Computed values

Within rev-vdW-DF2//r²SCAN+rVV10, the etch step (*O)2SiF2 + HCl(g) + H2O(g) → (*O)SiClF2 + *OH + H2O(g) (HCl breaking the Si-O back bond, with H2O as the proton's relay) on α-quartz SiO₂(0001) slab at a geminal hydroxyl coverage of 9.7 OH/nm² (cell area 1.44 nm²) (remark: r2SCAN+rVV10 missed its lab check on barriers; a higher saddle may lie on the way; the saddle covers only a later part of the step) is found to have an energy of the transition state with respect to the infinitely separated reactants of 0.58 eV.
A surface O atom (bonded to H and 2 Ga; donating an H bond to O; 0.3 Å below the adsorbate-free surface's top heavy atom) beside reacted H2O2 (split into HO2 (on Zn) and H (on O)) on bare amorphous InGaZnO4 (coverage 0.86 per nm²) was studied in r²SCAN on r²SCAN+rVV10 geometries (remark: one small patch, and a learned potential made the glass; other products may be lower), where its ground-state Bader charge of O equals -1.26 e and its Bader charge of O with the core hole (hole charge included) equals -0.82 e.